First-principles data

W on In's site next to a vacancy of Zn in InGaZnO4 (P2/m) (Ga and Zn ordered in rows, charge +1, on the In site with 6 O at 2.17 to 2.23 Å, atom: W with 7 O at 1.82 to 2.39 Å, part of the defect) was studied in HSE06 ΔSCF on r2SCAN geometries (remark: such values missed their lab check, which had only other elements), where its core-level W 4f binding-energy shift (relative to W on Ga's site at charge +3) equals -0.87 eV.